When a (110) slab of Al2 Co3 Mo1 [P4/mmm] (d_slab = 7.7 Å) is calculated with r2SCAN, the density of states within about 0.2 eV of the Fermi level is 0.777 states/eV per atom. When a (101̄0) slab of Al3 Cr1 La2 [P6₃/mmc] (d_slab = 4.9 Å) is calculated with PBEsol, the density of states within about 0.2 eV of the Fermi level is 0.835 states/eV per atom, the spin polarisation near the Fermi level is 19.07 % and the largest spin moment on one atom is 3.121 μB.